Simulation summary

Calculations on CaBi7V8O32 in No. 1 with r2SCAN yield an enthalpy of formation of -2.17 eV per atom. With r2SCAN, we obtain for the (010) surface of CeGe7O16 in P1 a surface formation energy of 0.59 J m-2. With HSEsol, we obtain for Mg11Hg4SnTe16 in No. 121 a net spin moment of 0.00 Bohr magnetons per atom. With r2SCAN, we obtain for the ZrMnFe(2 1 1) surface in No. 74 a vacuum work function of 3.74 eV. With the study of a molecule's splitting in DFT (r2SCAN, on a path from the gas that only a learned potential relaxed), we obtain for the In9Sn7OTe15(02-21) surface in No. 160 (remark: on the In4Sn4Te7 side of (02−21)) a r2SCAN H2O(g) dissociative chemisorption barrier of 0.00 eV. Calculations on the La2Y3Ge3(11-22) surface in No. 193 with r2SCAN yield a surface formation energy of 1.02 J m-2. With r2SCAN, we obtain for Ga7Se10 in No. 155 a density of 4.81 g/cm3, a decomposition energy ΔE_d (compound minus competing phases) of -1 meV per atom and an E_coh of 3.36 eV per atom. With r2SCAN+rVV10, we obtain for VO(AsO4) (vanadyl arsenate) in No. 2 a calculated bandgap of 2.66 eV.